DFT results

r2SCAN+rVV10 gives orthorhombic Ge2SeTe (Pmn2_1, orthorhombic) (+2.25% shear strain between [001] and [010]) a calculated smallest direct gap of 0.749 eV.